Computed values

When one Kr atom in amorphous SiO2 of low density is calculated with transition-state theory on r2SCAN+rVV10 (remark: not checked against measurements; the glass is a bond-switching model; uncertain by an order of magnitude or more; a real film may be far more permeable), the common logarithm of the infinite-dilution permeability in mol m⁻¹ s⁻¹ Pa⁻¹ at T = 200 °C (median of 5 supercells) is -15.6, the common logarithm of the infinite-dilution permeability in mol m⁻¹ s⁻¹ Pa⁻¹ at T = 400 °C (median of 5 supercells) is -15.1 and the common logarithm of the infinite-dilution permeability in mol m⁻¹ s⁻¹ Pa⁻¹ at T = 900 °C (median of 5 supercells) is -14.6.